rhombohedral Pb4HgS3Se2 (space group R3m, No. 160) by HSE06 hybrid DFT (remark: without LO-TO splitting) => highest zone-center phonon frequency 234 cm⁻¹
tetragonal LiSr2AgO4 (lithium strontium silver oxide) (space group P4/mmm, No. 123), +3% [001] uniaxial strain by rVV10 (remark: without LO-TO splitting) => highest zone-center phonon frequency 550 cm⁻¹